Calculated properties

## first transition state of In-N bond breaking in the aqueous etching of InN by HCl (modeled with the InCl2(H2O)-NHIn(OH)2(H2O) cluster), 3 further explicit waters, etchant at 1 mol/L, its parts already together, a path on which the metal first binds the new group; at this point: In-Cl forms
ωB97M-V/SMD//B3LYP-D4 results
Wiberg bond index (WBI) for the In-N bond to the departing group: 0.45
intrinsic atomic orbital partial charge on the central indium atom: 1.24 e
IAO atomic charge on the departing N atom: -0.99 e
forming-bond In–Cl Wiberg index: 0.19